Crystal  Symmetry  Case  Theory  Remark  Result  measured
WOsB2  Amm2  -  DFT-r2SCAN  -  net magnetic moment μ 0.00 μB/atom  -
sodium silicide  C2/c  -  DFT-HSE06  -  theoretical bandgap energy 1.63 eV  -
(1 0 5)-oriented Ir2InB2 surface  I4/mmm  -  DFT-r2SCAN  -  surface energy γ 1.38 J m⁻²  -
(0 1 0)-oriented Bi24Sb2O41 surface  P222  -  DFT-r2SCAN  -  surface energy γ 0.65 J m⁻²  -
K3Sr2SbO6  C2/m  -  DFT-HSE06  -  HSE06 BTE lattice thermal conductivity κ_L in the best-conducting direction at room temperature 4.53 W m⁻¹ K⁻¹  -
SrCa2O3  P-3m1  -  DFT-r2SCAN  -  electronic contribution to the dielectric constant from r2SCAN 3.54  -
MgTiIn2  P4/mmm  -  DFT-PBEsol  -  mass density 6.40 g cm⁻³; signed distance to the hull of all other phases (positive above) 6 meV/atom; density of states at the Fermi level 0.43 per eV per atom  -
SrGa4O7  C2/c  -  HSE06 with spin-orbit coupling, on the junction's k-mesh  -  theoretical junction material's electronic gap including spin–orbit effects 4.41 eV  -
CaNiCrO(PO4)2  Pnma  -  r2SCAN+U  -  rigidity modulus 47 GPa; elastic modulus 121 GPa  -
ordered Ta0.5Nb0.5  Pm-3m  spin-orbit: if heavy  the bands' velocities (r2SCAN, with PBEsol's spin-orbit correction)  -  ħω_p (r2SCAN, incl. any SOC correction) 8.78 eV  -
ScGa  Cmcm  -  DFT-r2SCAN  -  E_f -0.68 eV/atom  -
Mn2Fe3In3  Immm  (114) surface  DFT-r2SCAN  -  surface energy γ 1.02 J m⁻²  -
B20 NiSi  P213  -  DFT-r2SCAN  -  rigidity modulus 45 GPa; elastic modulus 125 GPa  NiSi (Pnma): Young's modulus = 132 GPa (average for polycrystalline thin film)
BaTa2V2O11  R-3m  -  DFT-r2SCAN  -  theoretical Kane energy at the minimum direct band gap 0.07 eV  -
BaAg3Al5  Cmcm  -  revTPSS  -  net magnetic moment μ 0.00 μB/atom  -
Sc3ZrN4  Pm-3m  spin-orbit: if heavy  isotropic Eliashberg theory in r2SCAN  -  superconducting transition temperature from isotropic Eliashberg theory 0.0 K  -
ZnSc2S4  Fd-3m  temperature: 300, grain: 20, mass of: Sc, mass: 27.0  Boltzmann equation in r2SCAN, with Sc's mass set to 27  -  relative coherence contribution to the lattice thermal conductivity at room temperature (BTE, r2SCAN, one element's mass changed) 3.77 %; 4-phonon to total scattering rate ratio τ_4ph⁻¹/τ_tot⁻¹ for heat-carrying modes with one element's mass rescaled (phonon BTE, r2SCAN, 300 K) 6.2 %; mean free path above which phonons carry half of the heat at room temperature (Boltzmann transport equation, r²SCAN, altered mass for one element) 141.5 nm; a-axis lattice thermal conductivity κ_lat at room temperature with mass substitution on one element (r2SCAN, phonon BTE) 9.57 W m⁻¹ K⁻¹; κ_L along b at room temperature (r2SCAN, phonon BTE, modified mass for one element) 9.57 W m⁻¹ K⁻¹; κ_L along c at room temperature (r2SCAN BTE, mass of one atomic species changed) 9.57 W m⁻¹ K⁻¹  -
(2 1 1)-oriented CoBe2 surface  Fd-3m  -  DFT-r2SCAN  -  surface energy γ 2.73 J m⁻²  -
MgAl2GeN4  Pmn21  temperature: 300  DFT-r2SCAN  -  phonon thermal conductivity κ_ph in the direction where it is highest, from the Boltzmann equation with r2SCAN at room temperature 91.76 W m⁻¹ K⁻¹; lattice contribution to the thermal conductivity at room temperature (directional average, single isotope per element, r2SCAN + BTE) 97.18 W m⁻¹ K⁻¹; four-phonon scattering fraction for heat-carrying modes at room temperature from the Boltzmann transport equation with r2SCAN 1.6 %; cutoff MFP giving half of the total lattice thermal conductivity at room temperature by the BTE with the r2SCAN meta-GGA 349.2 nm; phononic thermal conductivity κ_ph parallel to the crystallographic a axis at room temperature from the BTE at the r2SCAN level 90.31 W m⁻¹ K⁻¹; κ_ph(300 K) parallel to b from the Peierls–Boltzmann equation at the r²SCAN level 83.68 W m⁻¹ K⁻¹  -
Sc2GeSe  R-3m  -  DFT-r2SCAN  -  rigidity modulus 50 GPa; elastic modulus 125 GPa  -
Bi2GeO5  Cmc21  wavelength: 193, thickness: 2000, diameter: 50, bias: 3, gap: HSE06, bands: semilocal, hole mobility: 15  HSE06, with r2SCAN's spin-orbit correction  with an input set by hand  theoretical photodiode E_g 3.50 eV  -
AgIn3Sb2Te2  P-4m2  -  Boltzmann equation in r2SCAN+rVV10  without scattering by electrons  r2SCAN+rVV10 anisotropy ratio (max/min) of the lattice thermal conductivity at room temperature 1.61; lattice thermal conductivity along the least conductive direction at room temperature (dispersion-corrected r2SCAN) 1.94 W m⁻¹ K⁻¹; average κ_L at room temperature (BTE, r2SCAN) 2.72 W m⁻¹ K⁻¹  -
scheelite-type calcium tungstate  -  -  DFT-r2SCAN  -  maximum zone-center phonon frequency without the nonanalytic correction 925 1/cm; position of the strongest Raman peak between 120 and 400 cm⁻¹ 333 1/cm; Raman scattering efficiency of the strongest peak in the 120–400 cm⁻¹ range 133.8 10⁻⁹ per cm and steradian; Raman area ratio A_peak/A_total (strongest peak within 120–400 cm⁻¹ over full spectrum) 15 %; Raman efficiency summed over all non-longitudinal modes between 120 and 400 cm⁻¹ 298.4 10⁻⁹ per cm and steradian  highest zone-centre phonon = 912 cm⁻¹ (scheelite, single crystal, Raman, Ag mode)
BaZnSiO4  P63  -  DFT-HSE06  -  theoretical bandgap energy 5.52 eV  -